DFT results

| Formula | System | Method | Remark | Dissociation energy at 0 K [eV] |
|---|---|---|---|---|
| gas-phase dissociation C5Me5H → C5Me5 + H | parent molecule: pentamethylcyclopentadiene | B2GP-PLYP-D3(BJ)//ωB97X-D3(BJ) | not checked against measurements | 3.27 |
| gas-phase dissociation BH(OEt) → BH + OEt | - | PBE0-D3(BJ)//ωB97X-D3(BJ) | not checked against measurements; a structure keeps a stray imaginary mode | 5.25 |
| the gas-phase dissociation TaO(OMe) → Ta(OMe) + O | - | B2GP-PLYP-D3(BJ)//ωB97X-D3(BJ) | not checked against measurements; spin-contaminated | 8.31 |
| the gas-phase dissociation (CF3CO)2O → CF3C(O)OC(O)CF2 + F | parent molecule: trifluoroacetic anhydride | PBE0-D3(BJ)//ωB97X-D3(BJ) | not checked against measurements | 4.66 |